DFT results

According to HSE06+MBD-FI (on r2SCAN+D4's structures), tungstenite (WS2) (P6_3/mmc) (scheme: MBD-FI, parts: layers) has an exfoliation energy in HSE06+MBD-FI of 18.6 meV/Å².
At the r2SCAN+U level, orthorhombic CoPt2RhO5 (cobalt platinum rhodium oxide) (Imm2) shows a shear modulus of 53 GPa and a Young's modulus of 147 GPa.
According to r2SCAN+rVV10, tetragonal ordered In0.75Al0.25N (I-42m) has a density of 6.34 g/cm³, an energy above competing phases of 33 meV/atom and a cohesive energy of 4.36 eV/atom.
According to DFT (r2SCAN), the (21-1) face of monoclinic Th3SnO8 (thorium tin oxide) (P2/c) has a surface energy of 0.97 J/m².
At the Boltzmann equation in r2SCAN, with Pt's mass set to 118.7 level, monoclinic Pt3SnO8 (platinum tin oxide) (P2/m) (temperature: 300, mass of: Pt, mass: 118.7) shows a share of the lattice thermal conductivity that is tunnelling between modes at 300 K by the Boltzmann equation in r2SCAN, with one element's mass changed of 0.62 %, a share of the heat-carrying phonons' scattering that is by four-phonon collisions at 300 K by the Boltzmann equation in r2SCAN, with one element's mass changed of 5.4 %, a free path beyond which half of the heat is carried at 300 K by the Boltzmann equation in r2SCAN, with one element's mass changed of 95.9 nm, a lattice thermal conductivity along a at 300 K by the Boltzmann equation in r2SCAN, with one element's mass changed of 34.27 W/(m K), a lattice thermal conductivity along b at 300 K by the Boltzmann equation in r2SCAN, with one element's mass changed of 46.96 W/(m K) and a lattice thermal conductivity along c at 300 K by the Boltzmann equation in r2SCAN, with one element's mass changed of 34.00 W/(m K).
According to r2SCAN, for the best-conducting or the mean polarisation, cubic Ni4Al3Si5 (nickel aluminum silicide) (P-43m) has an energy of the lowest plasmon for the best-conducting or the mean polarisation of 1.81 eV.
At the DFT (r2SCAN) level, monoclinic Fe-Ni compound Fe7Ni3 (C2/m) shows a bulk modulus of 186 GPa.
According to r2SCAN with the coupling to phonons, Ti2TaS6 (P-31m) has a Sommerfeld coefficient γ in r2SCAN of 12.89 mJ/(mol K²).
At the DFT (r2SCAN) level, orthorhombic SmNiGe3 (samarium nickel germanide) (Cmmm) shows a bulk modulus of 105 GPa.
At the Boltzmann equation in the hybrid HSE06 level, orthorhombic CaV2O5 (calcium vanadium oxide) (Pmmn) shows a share of the lattice thermal conductivity that is tunnelling between modes at 300 K by the Boltzmann equation in HSE06 of 5.74 % and a mean width of the phonons, as a share of their frequency, in HSE06 at 300 K of 1.8 %.
According to DFT (r2SCAN), monoclinic Ag-Au-In compound Ag3Au3In (Cm) has a density of 13.52 g/cm³ and a states at Fermi level of 0.278 per eV per atom.
At the r2SCAN+rVV10 level, Al2BiAs (I-42d) shows a lattice thermal conductivity along a at 300 K by the Boltzmann equation in r2SCAN of 20.30 W/(m K), a lattice thermal conductivity along b at 300 K by the Boltzmann equation in r2SCAN of 20.30 W/(m K), a lattice thermal conductivity along c at 300 K by the Boltzmann equation in r2SCAN of 17.16 W/(m K), a free path beyond which half of the heat is carried at 300 K by the Boltzmann equation in r2SCAN of 356.3 nm, a mean lattice thermal conductivity with one isotope of each element at 300 K by the Boltzmann equation in r2SCAN of 19.25 W/(m K) and a share of the heat-carrying phonons' scattering that is by four-phonon collisions at 300 K by the Boltzmann equation in r2SCAN of 10.7 %.
At the DFT (r2SCAN) level, Ca9Pd (Cmcm) shows a least plasma energy over polarisations of 2.49 eV, a ratio of the second-greatest to the greatest of the three principal plasma energies of 0.94, a share of sunlight that a flat surface absorbs of 25 %, a transmittance of daylight through a film 10 nm thick of 63 %, a plasmonic quality −ε1/ε2 at 633 nm of 1.91 and a reflectance at 633 nm of 76 %.
At the r2SCAN's bands fitted to HSE06's (with spin-orbit coupling) level, cubic Mo4SiO8 (F-43m) (temperature: 900, bands: hse06, carriers: electrons, doping: 19) shows a band gap of the bands used, in HSE06 with spin-orbit coupling of 1.69 eV.
At the r2SCAN+U level, tetragonal MgNiO2 (magnesium nickel oxide) (P4/mmm) (temperature: 300) (remark: without scattering by spins) shows a mean lattice thermal conductivity with one isotope of each element at 300 K by the Boltzmann equation in r2SCAN+U of 48.24 W/(m K).
At the r2SCAN+rVV10 level, rhombohedral GeS (R-3m) shows a density of 4.08 g/cm³, an energy above competing phases of 31 meV/atom and a cohesive energy of 3.84 eV/atom. Experimentally, GeS (Pnma) has a cohesive energy of 715 kJ/mol, or 3.71 eV per atom (heats of formation). Experimentally, GeS (amorphous) has a density of 3.31 g/cm³.
According to fully quasi-harmonic phonons in HSE06 (with r2SCAN's k-mesh correction), zircon (ZrSiO4) has a mean linear thermal expansion at 300 K in the full quasi-harmonic approximation by HSE06 of 3.0 10⁻⁶/K. As measured, it has a linear thermal expansion coefficient of 4.2 10⁻⁶/K (zircon, 273 to 1273 K, mean over range).
At the DFT (r2SCAN) level, trigonal Ti6Sb2N (P-3m1) shows a volume of 16.0 Å³ per atom.
At the HSE06 with spin-orbit coupling where it matters, at 300 K level, orthorhombic AlSiP (Pmn2_1) shows a density-of-states mass of the holes in HSE06 of 0.87 mₑ.
At the DFT (r2SCAN) level, Pd6BH3 (P31m) shows a bulk modulus of 161 GPa.
At the the Boltzmann equation for a metal (r2SCAN, scaled by Ziman's formula, with PBEsol's spin-orbit correction) level, PdPtBe4 (F222) (spin-orbit: if heavy) shows a phonon-limited resistivity at 77 K by Ziman's formula in r2SCAN, with any correction for spin-orbit coupling of 1.70 μΩ cm.
At the r2SCAN+rVV10 level, triclinic Cs5Ta4ReOF28 (P1) shows a formation energy of -3.35 eV per atom.
According to isotropic Eliashberg theory in PBEsol, orthorhombic YTe3 (yttrium telluride) (Cmcm) has a superconducting temperature by isotropic Eliashberg theory of 0.0 K.
According to r2SCAN+rVV10, the (100) face of cubic LiCdGa3As4 (lithium cadmium gallium arsenide) (P-43m) has a surface energy of 0.92 J/m².